Computed values

the (010) In₅P₄Sb surface in Imm2, no. 44 (10.6 Å thick) was studied in mTASK, where its electron affinity equals 3.20 eV.